DFT results

Y₈GeAs₃Te₄ in R3̄m, #166, Se atom occupying a Te lattice site (site 1 of 2), site fraction 1/8 by PBEsol → substitution energy -0.68 eV
Sc₂SbS in R3̄m, #166, Se atom occupying a S lattice site, site fraction 1/7 by PBEsol → substitution energy 0.55 eV
Ti2Sn in P63/mmc, Al substituting for Sn, 1 in 12 by HSE06 (remark: doubtful) → substitution energy 0.01 eV
Sc₂RhGa₈ in Cmmm, #65, Hf atom occupying a Sc lattice site, site fraction 1/6 by r2SCAN → substitution energy 0.58 eV
Ta₂PdS₆ in C2/m, #12, Br atom occupying a S lattice site (site 2 of 3), site fraction 1/18 by LDA (remark: doubtful: it includes the strain energy of another functional's geometry) → substitution energy 0.13 eV
NiAs-type AlP in P63/mmc, C substituting for P, 1 in 18 by MS-PBEl → substitution energy 2.24 eV
YSnSe₂O in Cmme, #67, Lu atom occupying an Y lattice site, site fraction 1/6 by PET-OMat-S (machine-learned potential) (remark: doubtful: it includes the strain energy of another functional's geometry) → substitution energy 0.02 eV
Ba₂V₅O₉ in P4/mmm, #123, P atom occupying an O lattice site (site 4 of 4), site fraction 1/18 by PBEsol → substitution energy 6.65 eV
CdGaNO in Pca2₁, #29, Hg atom occupying a Ga lattice site, site fraction 1/8 by SevenNet-0 (machine-learned potential) → substitution energy 4.41 eV
Zr₃Ta₂Ge₃ in P6₃/mcm, #193, Mn atom occupying a Zr lattice site, site fraction 1/12 by r²SCAN+rVV10 (remark: doubtful: it includes the strain energy of another functional's geometry) → substitution energy 1.50 eV
Ti₄W₄C₅ in R3m, #160, P atom occupying a C lattice site (site 2 of 3), site fraction 1/10 by HSE06 → substitution energy 1.98 eV
YB₆ in Pm3̄m, #221, Sc atom occupying an Y lattice site, site fraction 1/4 by PBEsol → substitution energy 1.10 eV
WRh₃ in P6₃/mmc, #194, Mg atom occupying a W lattice site, site fraction 1/6 by PBEsol → substitution energy -0.04 eV
Mg₈Ag₂In in Imm2, #44, Ga atom occupying an In lattice site, site fraction 1/4 by r²SCAN+rVV10 → substitution energy -0.14 eV
SrSc2TiO6 in Pmn21, K substituting for Sr, 1 in 4 by HSE06 → substitution energy 4.65 eV
HfZrMoRh in F4̄3m, #216, Ni atom occupying a Rh lattice site, site fraction 1/8 by HSE06 → substitution energy 1.44 eV
rock-salt GaN, Be atom occupying a Ga lattice site, site fraction 1/27 by TM (remark: doubtful: it includes the strain energy of another functional's geometry) → substitution energy 0.58 eV
Fr₂CdSe₂ in Ibam, #72, Hg atom occupying a Cd lattice site, site fraction 1/6 by HSE06 → substitution energy 0.84 eV
ZrPd₂Cu in Pmmn, #59, Ti atom occupying a Zr lattice site, site fraction 1/8 by PBEsol → substitution energy 0.47 eV
LiIrSn4 in Fmmm, Au substituting for Li, 1 in 4 by SOGGA (remark: doubtful: it includes the strain energy of another functional's geometry) → substitution energy 1.12 eV
IrIn3 in P42/mnm, Ag substituting for In (8-fold site), 1 in 24 by PET-OMAD-S (machine-learned potential) → substitution energy 0.09 eV
Sc3MnS6 in R3, Ti substituting for Sc (site 1 of 3), 1 in 9 by r²SCAN+rVV10 (remark: doubtful: it includes the strain energy of another functional's geometry) → substitution energy 0.89 eV
FeAsO4 in P-1, Co substituting for Fe, 1 in 10 by PBEsol → substitution energy 1.42 eV
L12 AuCu₃ in Pm3̄m, #221, Ga atom occupying a Cu lattice site, site fraction 1/24 by r²SCAN+rVV10+SOC (remark: doubtful: it includes the strain energy of another functional's geometry) → substitution energy -0.29 eV